First-principles data

compound	theory	remark	result
tin impurity in a cavity of the amorphous Ti₀.₅₀Si₀.₅₀ overlayer at its contact with the silicon substrate (site 1, neighbouring 1 Ti and 8 Si, sample 1)	HSE06 + spin-orbit coupling	-	segregation energy with respect to a bulk site 0.00125 eV; electron barrier height shift -0.00238 eV
O migration along Ge–CH₂–Si⁴⁺ (Ge on the Si³⁺ site, CH₂ on the O site) in amorphous SiO₂ containing an oxygen vacancy (across bridge 42, Si–O–Si angle 155°)	HSE06 (CP2K, on relaxed structures, test path: True)	-	net energy change on hopping -0.759 eV; hopping barrier 1.82 eV
O on V(110) exposed to 1000 L O₂ at 250 K	kinetic Monte Carlo on the mean of r2SCAN and BEEF-vdW	a bulk oxide is more stable	surface coverage of O atoms 1 ML
oxygen on a monolayer of V on Ru(0001)	PET-MAD (a learned potential)	-	adsorption energy ΔE_O at θ = 1/4 ML -6.56 eV; O adsorption energy (θ = 1/4 → 1/2 ML) -6.06 eV; differential adsorption energy of oxygen on going from 1/2 to 1 monolayer -5.25 eV; wavenumber of the perpendicular mode of adsorbed O at 1/4 ML 529 cm⁻¹